First-principles data

Crystal  Symmetry  System  Functional  Static relative permittivity supplied to AMSET  Effective polar-mode energy E_po [meV]
monoclinic Te7Se2  #13  temperature: 300, bands: hse06, carriers: holes, doping: 19  phonons at Γ and the response to a field (r²SCAN)  13.7  10
Tl2CaS2  R-3m  temperature: 900, bands: hse06, carriers: holes, doping: 19  phonons at Γ and the response to a field (r²SCAN+rVV10)  15.1  30
tetragonal Zn2HgMgSe4  #121  -  phonons at Γ and the response to a field (r²SCAN+rVV10)  10.7  21
orthorhombic CuCsO2  #63  temperature: 600, bands: hse06, carriers: holes, doping: 19  phonons at Γ and the response to a field (r²SCAN+U)  6.9  20